Simulation summary

tetragonal Co4La (I4/mmm) by r2SCAN -> E_f 0.06 eV per atom
TlMgAsI6 (P312) by r²SCAN+rVV10 -> E_f -0.61 eV per atom
hexagonal Al3MnSc3Si2 (P-62m) by r2SCAN -> E_f -0.64 eV per atom
monoclinic EuLaGe2O7 (C2) by r2SCAN -> E_f -2.63 eV per atom
tetragonal NbCaGe (P4/nmm) by r2SCAN -> E_f -0.55 eV per atom
tetragonal Bi4Ti4Hf (I4/m) by r2SCAN -> E_f -0.25 eV per atom
tetragonal AgRuTi4 (P4/mmm) by r2SCAN -> E_f -0.29 eV per atom
Cs2RbAg3P2 (R-3m) by r²SCAN+rVV10 -> E_f -0.38 eV per atom
tetragonal Cu2AcGeSi (I4mm) by r2SCAN -> E_f -0.53 eV per atom
orthorhombic NpTb2N4 (Pbam) by r2SCAN -> E_f -1.75 eV per atom
orthorhombic AuAg2Sr3 (Cmmm) by r2SCAN -> E_f -0.41 eV per atom
hexagonal TaYN2 (P63/mmc) by r2SCAN -> E_f -1.64 eV per atom
tetragonal ZnLaAs2 (P4/nmm) by r2SCAN -> E_f -0.91 eV per atom
orthorhombic Pt2ZrSc3 (Pmc21) by r2SCAN -> E_f -0.99 eV per atom
orthorhombic ZnCoY (Pnma) by r2SCAN -> E_f -0.17 eV per atom
tetragonal PdNb2Ti3 (P4/mmm) by r2SCAN -> E_f -0.18 eV per atom
orthorhombic Ce2LiHO3 (Immm) by r2SCAN -> E_f -2.74 eV per atom
monoclinic TaF5 (C2/m) by r²SCAN+rVV10 -> E_f -3.49 eV per atom [experiment: formation enthalpy -1903.3 kJ/mol (monoclinic, 298 K)]
AlP3N3Cl9 (Pmn21) by r²SCAN+rVV10 -> E_f -1.03 eV per atom
trigonal CdHoRbBr6 (P-31c) by r²SCAN+rVV10 -> E_f -1.74 eV per atom
Li3PmBi2 (P-3m1) by r2SCAN -> E_f -0.84 eV per atom
monoclinic La6As5P (C2/m) by r²SCAN+rVV10 -> E_f -1.83 eV per atom
RbLuMnS3 (Cmcm) by r²SCAN+rVV10 -> E_f -1.78 eV per atom
tetragonal Pd5Y2Ge2 (P4/mmm) by r2SCAN -> E_f -0.87 eV per atom
HfZrCu2Ge4 (P4mm) by r2SCAN -> E_f -0.46 eV per atom
trigonal Ga4In2Ba3 (P3m1) by r2SCAN -> E_f -0.55 eV per atom
Li3Cu3MnO8 (R-3m) by r2SCAN -> E_f -1.41 eV per atom
orthorhombic Co3K2S4 (Fmmm) by r2SCAN -> E_f -0.81 eV per atom
tetragonal PaI4F (I4/m) by r²SCAN+rVV10 -> E_f -1.62 eV per atom
tetragonal CoNd2BaS5 (I4/mcm) by r2SCAN -> E_f -2.00 eV per atom
trigonal KInB2F8 (P-3) by r2SCAN -> E_f -2.96 eV per atom
tetragonal PtIrCaGe2 (P4/nmm) by r2SCAN -> E_f -0.80 eV per atom